Calculations on scheelite-type silver perrhenate with HSE06 hybrid DFT yield a calculated E$_{g}$ of 3.59 eV.